We ran DFT-HSE06 on a near-interfacial O_i defect in the SiO2-on-4H-SiC(11-20) structure (depth 1.7 Å in amorphous SiO2 measured from interface 1, bonds to 1 O and 1 Si in the 0 charge state and to 2 Si in the -2 state) (remark: one site in one model; its rebonding leaves an atom further out short of a bond; its depth differs with its charge; this method missed its lab check) and found that its isotropic C-13 hyperfine coupling of the atom with the largest spin density, charge state -1 is 90.2 MHz.